DFT results

Crystal	System	Method	Incipient H–O bond distance [Å]	Mayer bond order of the developing hydrogen–oxygen bond
transition state of the gas-phase protolysis Ru(acac)2(CO)2 + H2O2 → Ru(acac)(OOH)(CO)2 + Hacac	singlet path; Hacac: acetylacetone (enol), acac: acetylacetonate	ωB97X-D3(BJ)	1.11	0.68